Q: What does PBEsol give for copper substituting for manganese in Co$_{3}$MnSe$_{4}$ (space group P$\bar{4}$3m) (1 in 4) (remark: doubtful)?
A: The total spin magnetic moment of the cell is 0.003 μ_B, the largest atomic spin magnetic moment is 0.001 μ_B and the spin polarization near the Fermi level is -0.83 %.

Q: What does SOGGA11 give for a neutral vacancy on the nickel sublattice (4-fold site) in NiO$_{3}$Si (space group C2/c) (40-atom cell)?
A: The total spin magnetic moment of the cell is 16 μ_B and the largest atomic spin magnetic moment is 1.863 μ_B.

Q: What does Hartree-Fock give for a neutral vacancy on the fluorine sublattice (site 1 of 3) in B$_{2}$F$_{8}$V (space group C2/m) (33-atom cell)?
A: The total spin magnetic moment of the cell is 10 μ_B and the largest atomic spin magnetic moment is 2.621 μ_B.

Task: estimate the HLE17 result for a neutral copper interstitial in BaF$_{6}$GaNa (space group P312) (27-atom cell).
Answer: total spin magnetic moment of the cell 0.992 μ_B and largest atomic spin magnetic moment 0.322 μ_B